With r²SCAN+rVV10, we obtain for K2NaTlP2 [Ibam] a ΔE_hull of 29 meV/atom, an energy of cohesion of 2.49 eV atom⁻¹, a ρ of 3.69 g cm⁻³ and a formation energy with SOC of -0.417 eV atom⁻¹.

With r2SCAN, we obtain for WCu3Se4 [P-43m, no. 215] an unscreened intraband plasma energy of 1.07 eV, a lowest plasmon frequency of 18.18 eV, a solar absorptance of an opaque sample of 72 %, a luminous transmittance T_lum for a 10 nm thin film of 52 % and a ⟨ε2^inter⟩ (800–2500 nm) of 1.4.

With r2SCAN, we obtain for Ca2Ir3AgSn4 [P-4m2] an interband contribution to ε2 at 3 eV of 7.4 and an interband contribution to ε2 at 5 eV of 6.5.

Calculations on V2NiO6 [P-1, no. 2] with HSE06 yield a maximum magnitude of the atomic-sphere moment μ(Ni) of 1.69 μ_B.